{"compound": "silicon-I", "system": "interstitial carbon paired with interstitial nitrogen, charge -1, Cs symmetry, local vibrational mode: the highest of 6, mainly a stretch of Si-C", "method": "PBEsol at r²SCAN's lattice", "harmonic wavenumber (64-site cell, one k-point) [cm-1]": 1125}